With LAK, we obtain for Cd3HgZn2Se6 (space group Cm) (constrained to the Cd3HgZn2S6 lattice) a directionally averaged hole effective mass (harmonic mean) of 0.324 m_0.

With DFT (PBE), we obtain for a sheet of BiSbTe3 (+0.5% biaxial strain in its plane) an ionization potential of 5.2 eV.

Calculations on Zr3Ni5Si8 (space group Pmm2) (2 GPa) with DFT (PBE) yield a D(E) averaged from about 0.4 eV below to about 0.4 eV above E_F of 0.489 states/eV per atom.

Calculations on marcasite-type OsP2 (space group Pnnm) with r2SCAN meta-GGA (remark: doubtful) yield an average electronic part of the relative permittivity of 16.17 and a zero-frequency electronic refractive index (directional average) of 4.021.

With DFT (PBEsol), we obtain for Mg3ZnO4 (space group P4/mmm) (at 20 GPa) a static dielectric constant of 9.

Calculations on PbCuTe2 (space group P4/mmm) with DFT (PBEsol) yield an average volume per atom of 27 Å³/atom.

Calculations on cubic K2SiF6 (+3% biaxial strain parallel to (001), zero out-of-plane strain) with r2SCAN meta-GGA yield an energy difference ΔE with respect to the unstrained lattice of 4.173 meV/atom and a mean in-plane stress σ_∥ (positive = tensile) of 1.431 GPa.

Calculations on Lu3NbO7 (space group Cmmm) with WC yield an average volume per atom of 13 Å³/atom.